r²SCAN predicts that the (1 0 0) facet of Y$_3$Pd$_2$ [P4/mbm, No. 127] (7.7 Å thick) has a mean density of states in a window of roughly ±0.2 eV centred on E$_F$ of 1.086 states/eV per atom.
EV93 gives the (100) surface of Mg6CuZn [I4/mmm] (11.0 Å film) (remark: doubtful) a mean density of states in a window of roughly ±0.2 eV centred on E$_F$ of 0.431 states/eV per atom.
r²SCAN predicts that CaSc$_2$Pt$_3$ [P4/mmm, No. 123] has a mean density of states in a window of roughly ±0.2 eV centred on E$_F$ of 0.523 states/eV per atom.
PBEsol gives a (001)-oriented slab of ScVSb (ca. 13 Å thick, in the ordered crystal's own setting, outermost Sc sites occupied by Y) a mean density of states in a window of roughly ±0.2 eV centred on E$_F$ of 0.860 states/eV per atom, a spin polarization near the Fermi level of 1.83 % and a highest spin moment of any atom of 0.411 Bohr magnetons.